DFT results

Crystal	Method	Bulk modulus K [GPa]
Mg3SiO4F2 norbergite	r²SCAN	122